{"compound": "Sn3S5Se", "space_group": "#156", "method": "PBE+D3(BJ)", "cell parameter a [Å]": 3.695, "c-axis length [Å]": 17.63}